Hf2Zr5C3N4 (R3m) (at 8 GPa) was studied in r²SCAN, where its DOS near EF (about ±0.4 eV) equals 0.227 states/eV per atom.
Within PET-OMat-S (machine-learned potential), Li4NiN2 (Immm) (remark: not the ground state) is found to have a mean atomic volume of 12.2 Å^3/atom.
TiPt2S2Se4 (Cm) (+4.5% shear strain between [100] and [010]) was studied in r²SCAN+rVV10, where its calculated bandgap energy equals 0.71 eV.
Within PET-OMat-S (machine-learned potential), La2WO6 (C2/m) is found to have an isotropic shear modulus μ (Hill approximation) of 46.34 GPa, a Hill Young's modulus EH of 121.7 GPa, a ν_VRH of 0.313, a polycrystalline longitudinal sound velocity of 4.990 km s⁻¹, a transverse elastic wave velocity in the polycrystal of 2.603 km s⁻¹ and a Debye temperature ΘD from the average sound velocity of 351.2 K.